First-principles data

## Ti3Co4 [I4/mmm, tetragonal]
EAM (force field) results
elastic constant C44: 90.86 GPa
Poisson's ratio (Hill average): 0.361
longitudinal speed of sound in a polycrystal: 5.462 km/s
transverse speed of sound in a polycrystal: 2.547 km/s
elastic Debye temperature: 356.8 K

## ZrTiNi2Si2 [R3m, rhombohedral], on the lattice of ZrTiPt2Si2
SevenNet-0+D3(BJ) (machine-learned potential) results
elastic constant C44: 37.08 GPa
Poisson's ratio (Hill average): 0.310
longitudinal speed of sound in a polycrystal: 4.970 km/s
transverse speed of sound in a polycrystal: 2.608 km/s
elastic Debye temperature: 333.4 K